Simulation summary

We ran r2SCAN with semicore states on a Zn atom (bonded to 4 O at 1.95 to 2.10 Å) in low-density amorphous InGaZnO4 (5.24 g/cm³) (no defects, quench #5) (remark: such values missed their lab check; a learned potential made the glass) and found that its quadrupole coupling C_Q of ⁶⁷Zn is 18.2 MHz.